Calculated properties

bare InAs(110) surface with no adsorbates, band of the Hf-Cl stretch of Cl bonded to Hf (the higher in wavenumber of 2 such; one mode per cell) at the reacting site after the step HfCl4 → HfCl3* + Cl*, 1.6 nm² supercell
functional: PBEsol
remark: the product may have lower forms
mean bond distance of the stretching bonds: 2.282 Å

SiO2(101) (α-cristobalite, 4.9 single silanols/nm²), band of the O-H stretch of OH bonded to Si (one mode per cell) at the reacting site after the step O-HfCl3* + H2O2 → O-HfCl2(OOH)* + HCl (earlier: HfCl4 binds at O-H and loses Cl as HCl), 1.6 nm² supercell
functional: rev-vdW-DF2
remark: the product may have lower forms
mean bond distance of the stretching bonds: 0.974 Å

β-Si3N4(0001) with 6.0 NH2/nm² and 6.0 NH/nm², band of the symmetric N-H stretch of weakly hydrogen-bonded NH2 bonded to Si (2 modes per cell) at the reacting site after the step N-H* + HfI4 → N-HfI3* + HI, 1.5 nm² supercell
functional: r2SCAN+rVV10
remark: the product may have lower forms
mean bond distance of the stretching bonds: 1.013 Å
longitudinal interatomic force constant (Cartesian IFC) of the bond: 40.6 eV/Å²
hydrogen-bond length from H to I or N: 2.54 Å

Si(100)-(2×1), with one H on each dimer atom, band of the symmetric C-H stretch of CH3 bonded to O (2 modes per cell) at the reacting site after the step Si-H* + SiPh(OMe)3 → Si-SiPh(OMe)2* + MeOH, 1.2 nm² cell
functional: rev-vdW-DF2
remark: the product may have lower forms
mean bond distance of the stretching bonds: 1.106 Å

bare GaAs(110) surface with no adsorbates, band of the Ga-N stretch of N bonded to two C and Ga (mixed with the motion of the slab's own bonds; skeletal bend at N bonded to two C and Ga; the lower in wavenumber of 2 such; one mode per cell) at the reacting site after the step SiMe3(NMe2) → SiMe3* + NMe2*, 1.4 nm² supercell
functional: rev-vdW-DF2
remark: the product may have lower forms
mean bond distance of the stretching bonds: 1.887 Å

OH-terminated amorphous InGaZnO4 (6.9 OH nm⁻²), band of the antisymmetric Zn-O stretch of O bonded to Al and two Zn (mixed with the skeletal bend at Al bonded to two Cl and two O; one mode per cell) at the reacting site before the step O-AlCl2* + H2O → O-AlCl(OH)* + HCl (earlier: AlCl3 monomer binds at O-H and loses Cl as HCl), 1.2 nm² supercell
functional: r2SCAN+rVV10
remark: one small patch, and a learned potential made the glass
mean bond distance of the stretching bonds: 1.943 Å
longitudinal interatomic force constant (Cartesian IFC) of the bond: 7.4 eV/Å²
relative contribution of the named vibration to the band: 52 %

Ir(111), with a quarter layer of O in fcc hollows (2×2), band of the symmetric C-H stretch of CH3 bonded to Pt (3 modes per cell) at the reacting site after the step Pt(MeCp)Me3 → C9H15Pt* + H* (Pt(MeCp)Me3 dissociates at a C-H bond of the ring's methyl), 1.0 nm² cell
functional: rev-vdW-DF2
remark: the product may have lower forms
mean bond distance of the stretching bonds: 1.101 Å

hydroxylated monoclinic HfO2(001) slab carrying 7.6 bridging OH groups per square nanometer, band of the O-H stretch of hydrogen-bonded OH bonded to two Hf (the higher in wavenumber of 2 such; one mode per cell) at the reacting site after the step O-H* + MoO2Cl2 → O-MoO2Cl* + HCl, 1.1 nm² supercell
functional: rev-vdW-DF2
remark: the product may have lower forms
mean bond distance of the stretching bonds: 1.000 Å

bare Mo(110), band of the Si-H stretch of SiH bonded to three Mo (one mode per cell) at the reacting site after the step SiH4 → SiH3* + H*, 1.1 nm² cell
functional: r2SCAN+rVV10
remark: the product may have lower forms
mean bond distance of the stretching bonds: 1.484 Å
longitudinal interatomic force constant (Cartesian IFC) of the bond: 16.8 eV/Å²

bare Ge(100), with buckled dimers (p(2×2)), band of the Mo-Cl stretch of Cl bonded to Mo (one mode per cell) at the reacting site after the step MoO2Cl2 → MoO2Cl* + Cl*, 1.3 nm² cell
functional: PBEsol
remark: the product may have lower forms
mean bond distance of the stretching bonds: 2.254 Å

bare TiN(100) surface with no adsorbates, band of the C-H stretch of CH3 bonded to Si (2 modes per cell) at the reacting site after the step SiMe3Cl → SiMe3* + Cl*, 1.2 nm² supercell
functional: rev-vdW-DF2
remark: the product may have lower forms
mean bond distance of the stretching bonds: 1.106 Å

pristine Ru(0001), band of the symmetric N-H stretch of NH2 bonded to two Ru (one mode per cell) at the reacting site before the step NH2* → NH* + H* (earlier: NH2 is adsorbed alone), 1.0 nm² supercell
functional: rev-vdW-DF2
mean bond distance of the stretching bonds: 1.027 Å